crystal & symmetry & method & mean atomic volume [Å^3/atom] \\
\hline
Ba7Ta8O24 & I4/mmm, #139 & DFT (r2SCAN) & 13.8 \\
MgZn3O4 & Pmn21, #31 & r2SCAN+rVV10 & 11.7 \\
Ca2PbTiSi2O10 & P-1, #2 & DFT (r2SCAN) & 12.2 \\
LiSr4BiTe3 & P63/mmc & r2SCAN+rVV10 & 34.6 \\